Calculated properties

F-terminated amorphous HfO$_2$ (6.7 F nm⁻²), intact adsorbed iPrOH, coverage 0.84 × 10¹⁴ cm⁻² | r²SCAN on r²SCAN+rVV10 geometries (remark: one small patch, and a learned potential made the glass; the surface is metastable, as it has a lower form; a bond of the surface opens) | ΔVL on adsorption with respect to the adsorbate-free substrate: -0.70 eV
hydroxylated w-ZnO(10-10), 3.0 OH_t + 3.0 OH_b + 3.0 H$_2$O per nm², adsorbed product of the step O-H* + Ti(OiPr)4 → O-Ti(OiPr)3* + iPrOH, coverage 0.75 × 10¹⁴ cm⁻² | r²SCAN on r²SCAN+rVV10 geometries (remark: the product may have lower forms) | ΔVL on adsorption with respect to the adsorbate-free substrate: -0.10 eV
Si0.5Ge0.5(100), with OH on each dimer's Si and H on its Ge, on alternate sides of the row, intact adsorbed BCl3, coverage 0.82 per nm² | r²SCAN on r²SCAN+rVV10 geometries (remark: one random arrangement of the alloy) | ΔVL on adsorption with respect to the adsorbate-free substrate: 0.65 eV
bare Ge(100), with buckled dimers (p(2×2)), reacted AlEt3 (split into C4H10Al (on Ge) and C2H5 (on Ge)), coverage 0.78 per nm² | r²SCAN on r²SCAN+rVV10 geometries (remark: other products may be lower) | ΔVL on adsorption with respect to the adsorbate-free substrate: -0.51 eV